- amorphous HfO2 with 6.7 OH/nm², reaction O-H* + ZrCl4 → O-ZrCl3* + HCl at a full inhibitor layer of aniline (bound by aniline + OH* → C6H6N* + H2O; 4.2 per nm²), less one molecule per cell,, 1.19 nm² surface unit cell, gas-phase pressure of 10 Pa: transition-state theory on r2SCAN+rVV10 (remark: not checked against measurements; one patch of a glass that a learned potential made; with estimated vibrations) Ea(from adsorbed state, 250 °C) in the Arrhenius rate law 1.23 eV, log10 of the first-order pre-exponential factor for reaction of the adsorbed species in s⁻¹ at 250 °C 13.1, decadic logarithm of the rate coefficient in s⁻¹ for reaction out of the adsorbed state at 250 °C 1.2, log10(k_−1/s⁻¹) for the reverse step at 250 °C 11.4, log10 of the reactive sticking coefficient at 250 °C -0.9